DFT-PBEsol predicts that C₃Cd₂N₆Zn (space group C2/m, monoclinic) (P = 16 GPa) has a lowest Γ-point phonon frequency excluding acoustic modes (imaginary reported as negative) of 75.55 1/cm.